Simulation summary

PET-OMat-S+D3(BJ) (machine-learned potential) gives a Ba<sub>3</sub>Zn<sub>2</sub>As<sub>4</sub>(0 1 0) slab (C2/m) (9.0 Å film) a surface energy of 0.78 J/m².
PET-OMAD-S (machine-learned potential) gives the (001) surface of Pd4Se (P-421c) (11.3 Å film) a surface energy of 1.29 J/m².
SCC-DFTB (tight binding) gives a 3C-silver(0 0 1) slab (8.3 Å film) a surface energy of 1.19 J/m². Measurements on Ag (Fm-3m) find a mean surface energy of 1.14 J/m².
PET-MAD-S 1.6 (machine-learned potential) gives a rock-salt hafnium carbide(0 0 1) slab (9.3 Å film) a surface energy of 1.82 J/m². Measurements on HfC (phase not stated) find a mean surface energy of 2.13 J/m² (1723 K, multiphase equilibrium).
MACE-MPA-0 (machine-learned potential) predicts that a KTiSe<sub>2</sub>(11-20) slab (R3m) (5.6 Å film) has a surface energy of 0.25 J/m².
PBE+D3 predicts that the (10-10) surface of Zn2SSe (P63mc) (10.3 Å film) (remark: doubtful: it includes the strain energy of another functional's geometry) has a surface energy of 0.65 J/m².
PET-MAD-S 1.6 (machine-learned potential) gives a GeSi<sub>4</sub>C(11-20) slab (P3m1) (5.5 Å film) a surface energy of 1.22 J/m².
r2SCAN gives a manganese antimonide(10-10) slab (P6<sub>3</sub>/mmc) (13.8 Å film) (remark: doubtful: it includes the strain energy of another functional's geometry) a surface energy of 0.74 J/m².